1. trigonal Pd2In2Ga [P-3m1]: r²SCAN volume 18.6 Å³/atom